First-principles data

methylated a-SiO<sub>2</sub> slab modeling SiOCH, bearing 2.8 Si-CH<sub>3</sub> groups and 1.4 OH groups per nm², bis(ethylcyclopentadienyl)ruthenium adsorbed on a full inhibitor layer of benzoic acid (bound by PhCOOH + OH* → C7H5O2* + H2O; 0.7 per nm²), surface cell area 1.45 nm² / transition-state theory on ωB97M-V//r2SCAN+rVV10 (remark: not checked against measurements; one patch of a glass that a learned potential made; the slab may have a lower form; with estimated vibrations) / Arrhenius activation energy for molecular desorption (250 °C): 0.80 eV / log10 k<sub>des</sub> (k<sub>des</sub> in s⁻¹) for desorption of the intact molecule at 150 °C: 8.7 / log10 k<sub>des</sub> (k<sub>des</sub> in s⁻¹) for desorption of the intact molecule at 250 °C: 10.5 / log10 k<sub>des</sub> (k<sub>des</sub> in s⁻¹) for desorption of the intact molecule at 350 °C: 11.8
amorphous Al<sub>2</sub>O<sub>3</sub> film surface with an areal OH density of 7.2/nm², MoO2Cl2 adsorbed on a full inhibitor layer of HCOOH (bound by HCOOH + OH* → CHO2* + H2O; 4.5 per nm²), surface cell area 1.11 nm² / transition-state theory on rev-vdW-DF2//r2SCAN+rVV10 (remark: not checked against measurements; one patch of a glass that a learned potential made; the slab has a lower form; with estimated vibrations) / Arrhenius activation energy for molecular desorption (400 °C): 0.80 eV / log10 k<sub>des</sub> (k<sub>des</sub> in s⁻¹) for desorption of the intact molecule at 250 °C: 10.1 / log10 k<sub>des</sub> (k<sub>des</sub> in s⁻¹) for desorption of the intact molecule at 400 °C: 11.9 / log10 k<sub>des</sub> (k<sub>des</sub> in s⁻¹) for desorption of the intact molecule at 550 °C: 12.9
bare Mo(110), bis(acetylacetonato)dioxomolybdenum adsorbed on a full inhibitor layer of butanethiol (bound by BuSH → C4H9S* + ½ H2; 5.9 per nm²), less one molecule per cell,, 1.54 nm² cell / transition-state theory on optB88-vdW//r2SCAN+rVV10 (remark: not checked against measurements; with estimated vibrations) / Arrhenius activation energy for molecular desorption (250 °C): 0.88 eV / log10 k<sub>des</sub> (k<sub>des</sub> in s⁻¹) for desorption of the intact molecule at 150 °C: 8.1 / log10 k<sub>des</sub> (k<sub>des</sub> in s⁻¹) for desorption of the intact molecule at 250 °C: 10.1 / log10 k<sub>des</sub> (k<sub>des</sub> in s⁻¹) for desorption of the intact molecule at 350 °C: 11.4
clean tungsten (110) surface, butanoic acid adsorbed, surface cell area 1.13 nm² / transition-state theory on rev-vdW-DF2//r2SCAN+rVV10 (remark: this method missed its lab check on desorption; the adsorbed molecule has a nearly broken bond) / Arrhenius activation energy for molecular desorption (250 °C): 1.91 eV / log10 k<sub>des</sub> (k<sub>des</sub> in s⁻¹) for desorption of the intact molecule at 150 °C: -3.9 / log10 k<sub>des</sub> (k<sub>des</sub> in s⁻¹) for desorption of the intact molecule at 250 °C: 0.5 / log10 k<sub>des</sub> (k<sub>des</sub> in s⁻¹) for desorption of the intact molecule at 350 °C: 3.4 / log10 k<sub>des</sub> (k<sub>des</sub> in s⁻¹) for desorption of the intact molecule at 450 °C: 5.5